Computed values

Crystal, Symmetry, Case, Method, Remark, Result
(112̄0) hexagonal Ba1 Bi1 Li1 surface, P6₃/mmc, 9.9 Å slab, revTPSS, doubtful: it includes the strain energy of another functional's geometry, specific surface energy 0.62 J/m2
rhombohedral P2 S6 Ti1, R3, "2D sheet, thickness of 2 layers", rVV10, -, hole effective mass (harmonic mean over directions) 1.727 mₑ
orthorhombic Ir3 O8 Ru1, Immm, -, r²SCAN, -, mean atomic volume 10.6 A^3/atom
(110) cubic Al1 Ni2 Ta1 surface, Fm3̄m, 10.5 Å slab, LDA, -, WF 4.67 eV
Ba2CaTaO6, C2/m, "(010) surface, 11.9 Å film", r²SCAN, -, WF 5.75 eV
rhombohedral In3 Te4, R3̄m, "Gd_In (site 1 of 2), 1 out of 12", rVV10, -, ΔE_sub -2.19 eV
Al2O3, Pm, "neutral Al vacancy (site 5 of 6), 30-atom cell", PBEsol, -, total magnetization of the cell 3 μB; maximum spin magnetic moment on a single atom 0.501 μB
trigonal Co1 Ni2 Pt1 Si5, P3m1, "As_Si (site 5 of 5), 1 out of 20", r²SCAN, -, density of states N(E) averaged over approximately EF ± 0.4 eV 0.363 states/eV per atom
orthorhombic Al2 O4 Sn1, Ama2, "Cuᵢ×, 42-atom host supercell, chemical potentials taken from the elemental phases", LDA, doubtful: it includes the strain energy of another functional's geometry, energy of formation 2.86 eV
chalcopyrite cadmium silicon diarsenide, I4̄2d, "Ag_Si, 1 out of 8", OFR2, doubtful: it includes the strain energy of another functional's geometry, ΔE_sub 2.18 eV
monoclinic Cu1 Ru1 Zn2, C2/m, "Zn_Cu×, supercell of 36 atoms", BEEF-vdW, -, density of states N(E) averaged over approximately EF ± 0.4 eV 0.556 states/eV per atom
delta-Al3Ni2, P-3m1, "Pb substituting for Al (11-fold site), 1 in 18", r2SCAN+SOC, -, ΔE_sub 1.84 eV
MgCdI4, R-3m, -, PBEsol+D3, -, calculated widest DOS gap near the Fermi level EF 2.432 eV; calculated electronic gap between occupied and empty levels 2.432 eV
monoclinic Al5 As3 N1 Sb1, Cm, "Te_As (site 1 of 3), 1 out of 18", r2SCAN+D3(BJ)-ATM, doubtful: it includes the strain energy of another functional's geometry, ΔE_sub 0.73 eV
HfTi4C2N3, I4mm, "(110) surface, 6.5 Å film", PBEsol, -, specific surface energy 1.61 J/m2
rhombohedral KN₃ (potassium azide), R3̄m, "(112̄0) surface plane, 10.3 Å slab", N12-SX, -, calculated energy gap 4.48 eV